crystal & system & method & remark & electron affinity [eV] \\
\hline
PbO & sheet, +2% uniaxial strain along a shortest lattice vector & PBE0@PBE & - & 1.67 \\
Sb2SeTe2 & sheet, +3% biaxial strain in its plane & HSE & doubtful & 4.48 \\
Sb$_2$S$_3$ & two-dimensional (2D) nanosheet & PBE+D3(BJ) & - & 5.18 \\
ZrPtS$_2$Se$_2$ & two-dimensional (2D) nanosheet & TPSS & doubtful & 4.78 \\